Calculated properties

- ScRh3Si7 (R-3c), (10-11) surface, ending in Si over RhSi and Sc: r2SCAN work function φ 4.38 eV
- (100) ordered Hf0.75Ti0.25Si surface (Pm, No. 6), outermost layer TiSi, subsurface Si: r2SCAN work function φ 3.98 eV